First-principles data

1. indium gallium zinc oxide (InGaZnO4) (space group P2/m), oxygen interstitial next to silicon replacing gallium (O_i–Si_Ga), Ga and Zn ordered in rows, charge -1, C1 symmetry, local vibrational mode: the highest of 4: PBEsol at r2SCAN's lattice (remark: its lab check passed, but had no case like this) vibrational frequency in the harmonic approximation 890 cm-1
2. the gas-phase dissociative ionization e⁻ + MnO3Cl → MnO2Cl + O⁺ + 2 e⁻: CCSD(T)//ωB97X-D3(BJ) (remark: not checked against measurements; some of this molecule's thresholds have a large triples correction; a ground state's spin is unsure; spin-contaminated) 0 K thermochemical limit for the reaction 17.25 eV
3. crystalline NiF2 (space group P42/mnm), etch reaction NiF2(s) + 2 HCl(g) → NiCl2(g) + 2 HF(g): ωB97M-V//r2SCAN+rVV10 (remark: only r2SCAN+rVV10 has a lab check's verdict) overall energy of reaction per atom etched 2.41 eV
4. C54 TiSi2(001) / 4 atomic planes of bcc Mo(110) / C54 TiSi2(001) junction, listed from the bottom up, matched at 4:11:4 surface cells, strained by up to 2.6%, each crystal's close-packed rows turned from the last one's by 13° then 13°, with a the shortest axis and c the longest: DFT (PBEsol) (remark: the same calculation in r2SCAN missed its lab check; an idealized interface) ideal work of adhesion between the molybdenum layer and the TiSi2 above it 4.33 J m⁻²
5. first transition state in the aqueous cleavage of the Si-O bond of SiH2(OH)-OSiH3 (a cluster model of hydrogen silsesquioxane) by OH⁻, 3 further explicit waters, etchant at 1 mol/L, associative path; at this point: Si-O forms and 2 H transfers: ωB97M-V/SMD//B3LYP-D4 WBI(Si–O_leaving) 0.61, IAO net charge q(Si) of the central atom 1.36 e, IAO atomic charge on the departing O atom -1.04 e, Wiberg bond order of the Si–O bond being formed 0.24
6. gas-phase dissociation HfEt(NMe2)3⁻ → Hf(NMe2)3⁻ + C2H5: ωB97M-V//ωB97X-D3(BJ) (remark: not checked against measurements; the ion is at best metastable) E_diss at 0 K 2.47 eV
7. the gas-phase dissociative electron attachment e⁻ + HfCl(OMe)2 → HfCl(OMe) + OCH3⁻: PBE0-D3(BJ)//ωB97X-D3(BJ) (remark: not checked against measurements; the spin-orbit correction may lower a closed shell slightly too much) 0 K thermochemical limit for the reaction 3.69 eV
8. the aqueous equilibrium [Sr(H2O)9]²⁺ + C6H4O2²⁻ ⇌ [Sr(C6H4O2)(H2O)6] + 3 H2O, ligand, in any protonation state: catecholate: ωB97M-V/SMD//B3LYP-D4 with 12 explicit outer waters (remark: this method missed its lab check; the method's mean absolute error on like measurements is 1.8 log units) log10 of the stability constant at 25 °C 7.6, standard Gibbs energy of reaction (ΔrG°) at 25 °C -43.4 kJ mol⁻¹
9. dissociative electron ionisation of an isolated CHFClBr molecule giving neutral CHFCl, Br⁺ and 2 outgoing electrons: B2GP-PLYP-D3(BJ)//ωB97X-D3(BJ) (remark: this method's mean absolute error is over its lab check's limit) 0 K thermochemical limit for the reaction 14.32 eV
10. orthorhombic (Pca2_1) Hf0.5Zr0.5O2(001) ferroelectric capacitor with Mo(110) electrodes at zero bias, 8 cation planes thick, ordered alloy, bcc Mo strained to fit the film, abrupt single-domain model, polarization counted from cubic fluorite, with 1/2 O removed and 1/2 N added for each outermost cation at its top interface, polarized away from the top interface, planes counted from the interface that the polarization points away from: r2SCAN+rVV10 (remark: not checked against measurements) mean Bader charge per cation in cation plane 1 2.43 e, mean Bader charge per cation in cation plane 2 2.67 e, mean Bader charge per cation in cation plane 3 2.67 e, mean Bader charge per cation in cation plane 4 2.67 e, mean Bader charge per cation in cation plane 5 2.67 e, mean Bader charge per cation in cation plane 6 2.67 e
11. glassy In2O3, In atom (bonded to 6 O; 3.85 Å from the defect) at an O vacancy holding two H (charge 0; as two H on metals; the missing O was bonded to 4 In; nearest metals In at 2.0 Å, In at 2.1 Å, In at 2.9 Å, In at 3.2 Å and In at 3.6 Å): r2SCAN meta-GGA (remark: not checked against measurements; a learned potential made the glass; the structure isn't a minimum in HSE06; with the core hole its sign may differ) ΔEB(In 1s, initial state) with respect to the pristine-film In average -0.38 eV, initial-state In 1s core-level binding energy shift relative to the same atom in the defect-free structure -0.04 eV
12. aqueous-phase deprotonation [Co(C3H4N2)(H2O)5]³⁺ → [Co(C3H4N2)(OH)(H2O)4]²⁺ + H⁺, ligand, in any protonation state: pyrazole: r2SCAN-D4/SMD//B3LYP-D4 with no outer waters and a literature proton hydration energy (remark: the same calculation in ωB97M-V/SMD missed its lab check; the method's mean absolute error on like measurements is 4.0 log units) pKa (25 °C) -6.9
13. gaseous GaH(OEt), name: ethoxohydridogallium: ωB97X-D3(BJ) zero-point energy EZP 2.068 eV
14. amorphous SiO2 with 4.1 OH per nm², MoOCl4 adsorbed on a full inhibitor layer of bis(dimethylamino)dimethylsilane (bound by SiMe2(NMe2)2 + H* → SiC4H12N* + C2H7N; 2.1 per nm²), less one molecule per cell,, 1.45 nm² cell: transition-state theory on r2SCAN+rVV10 (remark: not checked against measurements; one patch of a glass that a learned potential made; the adsorbed precursor is ionized, so this holds only at about one per cell; the reference layer relaxed to a lower form; the slab has a lower form; with estimated vibrations) Arrhenius Ea for molecular desorption at 400 °C 0.63 eV, log10 of the frequency factor for molecular desorption in s⁻¹ at 400 °C 16.6, log10[k_des,mol (s⁻¹)] at 250 °C 10.5, log10[k_des,mol (s⁻¹)] at 400 °C 11.8, log10[k_des,mol (s⁻¹)] at 550 °C 12.7
15. CH3Cl/Co(0001): detailed balance with unit sticking on rev-vdW-DF2 (remark: this method missed its lab check on binding energies) log10 k_des (s⁻¹) at 200 °C 10.5, log10 k_des (s⁻¹) at 300 °C 11.2, log10 k_des (s⁻¹) at 400 °C 11.6
16. gas-phase dissociative electron attachment e⁻ + ZrCl2(NEtMe) → ZrCl2 + NEtMe⁻: B2GP-PLYP-D3(BJ)//ωB97X-D3(BJ) (remark: not checked against measurements) 0 K thermochemical limit for the reaction 3.65 eV